{"compound": "orthorhombic PdNiGe₂", "space_group": "Pmc2₁", "system": "(110)-oriented surface, sites: 1", "method": "RPA, on RPBE's structures", "RPA adsorption energy of H₂O [eV]": -0.12, "RPA adsorption energy of NH₃ [eV]": -0.62, "RPA adsorption energy of H₂O relative to that of NH₃ [eV]": 0.50}
{"compound": "monoclinic RhNi₃Ge₄", "space_group": "Pm", "system": "(011)-oriented surface, sites: 1", "method": "RPA, on RPBE's structures", "RPA adsorption energy of H₂O [eV]": -0.23, "RPA adsorption energy of NH₃ [eV]": -0.68, "RPA adsorption energy of H₂O relative to that of NH₃ [eV]": 0.45}